Calculated properties

With r2SCAN, we obtain for Heusler Co2SnTi a calculated density of 8.504 g/cm3, a mean nearest-neighbour (NN) spacing of 2.623 angstrom, a unit-cell edge length a of 6.056 angstrom and a mean bond length between the Sn site and its 8 nearest neighbours of 2.623 angstrom. As measured, it has a density of 8.49 g/cm³ (AlCu2Mn type, X-ray density) and a = 6.07 Å (L2_1).
With r2SCAN, we obtain for intermetallic Mg4Bi in No. 164 an E_form of 0.03 eV/atom.
Calculations on ordered Cd0.75Zn0.25Te in No. 156 with PBEsol yield a Debye characteristic temperature from elastic data of 169.0 K.
With DD-r2SCANH, we obtain for KInI2 (potassium indium iodide) in No. 160 a computed energy gap of 3.92 eV.
Calculations on KMnSe2 (potassium manganese selenide) in No. 119 with TM yield a volume of 25.5 Å^3/atom.
With SevenNet-0 (machine-learned potential), we obtain for intermetallic TiPdIrAu in No. 119 an E_form of -0.51 eV/atom.
With PET-OMAD-S (machine-learned potential), we obtain for intermetallic Mo4Ru3Al in No. 123 an arithmetic mean of the Voigt and Reuss shear moduli of 95.51 GPa, a Hill Young's modulus EH of 253.4 GPa, an elastic tensor component C11 of 426.1 GPa, an elastic tensor component C12 of 102.3 GPa, an elastic tensor component C13 of 209.2 GPa and an elastic tensor component C33 of 298.3 GPa.
With PBEsol, we obtain for BrCl4NbRb2Se in No. 107 a bulk modulus K of 13 GPa.